- Mo in Im-3m, cubic, ordered alloy with bismuth at a site fraction x = 1/16 on the molybdenum sublattice, neutral Mo15Bi cell of symmetry Pm-3m, in tension along [100], other stresses relaxed: RPBE true stress at 1% elongation 2.65 GPa, true stress at 2.5% elongation 6.27 GPa, true stress at 5% elongation 11.4 GPa, true stress at 7.5% elongation 15.4 GPa, true stress at 10% elongation 17.8 GPa, true stress at 12.5% elongation 18.8 GPa
- RuSi in Pm-3m, under a constant hydrostatic pressure of 8 GPa, in tension along [111], other stresses relaxed, stress and strain counted from the hydrostatic state: PBEsol (remark: past the first instability in r2SCAN) true stress at 25% elongation 25.8 GPa, true stress at 27.5% elongation 25.8 GPa, true stress at 30% elongation 25.8 GPa, true stress at 32.5% elongation 25.5 GPa, true stress at 35% elongation 25.4 GPa, true stress at 37.5% elongation 25.2 GPa
- Ru in P63/mmc, ordered alloy with In on 1 of 16 Ru sites, neutral Ru15In cell of symmetry P-6m2, in tension along [0001], other stresses relaxed: RPBE true stress at 1% elongation 4.07 GPa, true stress at 2.5% elongation 9.66 GPa, true stress at 5% elongation 17.7 GPa, true stress at 7.5% elongation 23.4 GPa, true stress at 10% elongation 26.1 GPa, true stress at 12.5% elongation 26.8 GPa